First-principles data

Compound  Space group  System  Method  Mean atomic volume [Å³/atom]
rock-salt GeC  Fm-3m  -  r2SCAN+rVV10  10.3
InGa4AsSb4  R3m  -2% biaxial strain in the (0001) plane  PET-OMat-S (machine-learned potential)  29.2